Calculated properties

[HSE06] α-Al2O3 (space group R-3c), Ge on Al's site next to a vacancy of Al, charge -1, spin 1/2, about C1 symmetry, nucleus: O with 4 Al at 1.87 to 2.02 Å, 2.5 Å from the atom with the most spin: ¹⁷O A-tensor eigenvalue of smallest magnitude = 1.81 MHz, ¹⁷O HFC principal value A_ii (second largest in magnitude) = 1.90 MHz, ¹⁷O principal hyperfine coupling constant (largest in magnitude) = -52.4 MHz, core correction A_1c to the ¹⁷O Fermi-contact hyperfine coupling = 14.9 MHz
[LAK on r2SCAN geometries] In-Ga-Zn oxide (amorphous, 3:1:1 metal atomic ratio), In atom (bonded to 5 O at 2.03 to 2.30 Å), no defects, quench #4 (remark: such values missed their lab check, which had only other elements; a learned potential made the glass): ¹¹⁵In NMR quadrupolar coupling parameter C_Q = -197 MHz
[r2SCAN-D4//ωB97X-D3(BJ)] reaction SiH(NSi2H6)(g) → SiH(g) + NSi2H6(g) (remark: not checked against measurements): bond cleavage energy at 0 K = 4.39 eV
[rev-vdW-DF2] heptascandium decachloride (space group C2/m) (remark: not checked against measurements; has imaginary modes; open d shells are described poorly without a U): Δ_fG at T = 200 °C, harmonic, referenced to Sc(s) + Cl2(g) at p(Cl2) = 1 bar = -1.635 eV atom⁻¹, Δ_fG at T = 300 °C, harmonic, referenced to Sc(s) + Cl2(g) at p(Cl2) = 1 bar = -1.588 eV atom⁻¹, Δ_fG at T = 400 °C, harmonic, referenced to Sc(s) + Cl2(g) at p(Cl2) = 1 bar = -1.542 eV atom⁻¹
[ωB97X-D3(BJ)] gaseous CCl3I, name: trichloroiodomethane: zero-point energy correction = 0.248 eV, ω_min (harmonic) = 176 cm^-1, maximum harmonic vibrational wavenumber = 819 cm^-1
[r²SCAN] boron nitride (space group F-43m), P at the B position (P(B)), defect charge of +2: P self-force constant (same in all directions) = 56.7 eV/Å²
[ωB97M-V//ωB97X-D3(BJ)] loss of Cl⁻ from gaseous HfFCl⁻ to give HfF (remark: not checked against measurements): energy of dissociation at 0 K = 2.54 eV
[BEEF-vdW on rescaled rev-vdW-DF2 geometries] one Mg atom filling a single Si vacancy in the top atomic layer of the Si-terminated (111) facet of CoSi2 (remark: the same calculation in rev-vdW-DF2 missed its lab check on pure metals; the thin clean slab is slightly more stable with its upper planes slid): Mg-for-Si substitution energy vs. solid magnesium and silicon = 0.43 eV, impurity segregation energy, E(this site) − E(same site type 6.1 Å deep) = -0.78 eV